- CsCl-type RuAl Σ3 (112)[1-10] symmetric tilt boundary with Ag replacing Al, solute coverage 4.59 atoms/nm²: r2SCAN + Landauer transport (remark: this method missed its lab check on pure metals' clean boundaries; a lower, rearranged form isn't counted; the solute changed the boundary's structure; may not be converged) ΔγGB (specific resistance change from the clean GB) 0.591 fΩ m², area-specific resistance 1.25 fΩ m², mean reflection coefficient for electrons 63.0 %, Landauer–Büttiker conductance per unit area 0.5056 ×10¹⁵ S/m²
- Ta at the Σ3 (112) symmetric tilt boundary with a [1-10] tilt axis in fcc copper, solute in place of Cu, solute density per area 3.19 nm⁻²: PBEsol + Landauer transport (remark: the same calculation in r2SCAN missed its lab check on pure metals' clean boundaries; may not be converged) ΔγGB (specific resistance change from the clean GB) 0.737 fΩ m², area-specific resistance 0.841 fΩ m², mean reflection coefficient for electrons 48.7 %, Landauer–Büttiker conductance per unit area 0.5794 ×10¹⁵ S/m²
- asymmetric coincidence-site-lattice GB in bcc Mo, Σ = 75, 52.2°, (3 -4 0)/(2 -11 10), with F interstitial, MLIP stability rank 16/129 (rank 1 most stable), solute coverage 0.67 atoms/nm²: LAK + Landauer transport (remark: the same calculation in r2SCAN missed its lab check on pure metals' clean boundaries) ΔγGB (specific resistance change from the clean GB) 0.015 fΩ m², area-specific resistance 1.01 fΩ m², mean electron reflection probability for incidence from the (3 -4 0) grain 53.9 %, mean electron reflection probability for incidence from the (2 -11 10) grain 53.2 %, Landauer–Büttiker conductance per unit area 0.5279 ×10¹⁵ S/m²
- Cl at the Σ11 (113)[1-10] symmetric tilt grain boundary in fcc Ir, solute in place of Ir, solute density per area 8.16 nm⁻²: PBEsol + Landauer transport (remark: the same calculation in r2SCAN missed its lab check on pure metals' clean boundaries; the solute changed the boundary's structure; the solute may have parted the grains; may not be converged) ΔγGB (specific resistance change from the clean GB) 0.86 fΩ m², area-specific resistance 1.14 fΩ m², mean reflection coefficient for electrons 70.0 %, Landauer–Büttiker conductance per unit area 0.6145 ×10¹⁵ S/m²